Simulation summary

We ran DFT (LDA) on the Al2SeS(100) surface (space group Pmn21, orthorhombic) (5.6 Å thick) (remark: doubtful: it includes the strain energy of another functional's geometry) and found that its γ_surf is 0.78 J/m2. We ran DFT-PBE on the (0001) surface of tin dioxide (SnO2) (space group P3221, trigonal) (10.4 Å thick) and found that its VBM depth below vacuum is 7.24 eV. Experimentally, SnO2 (P42/mnm) has an ionisation energy of 8.6 eV.